Nb2 Si4 V1 Zr1 (space group Pmmm), at 12 GPa
functional: r²SCAN
N(E) within ~0.2 eV of E<sub>F</sub>: 0.493 states/eV per atom

Ga1 Pd2 Y4 Zn1 (space group R-3m), on the lattice of Y4Cu2ZnGa
functional: HSEsol
N(E) within ~0.2 eV of E<sub>F</sub>: 0.523 states/eV per atom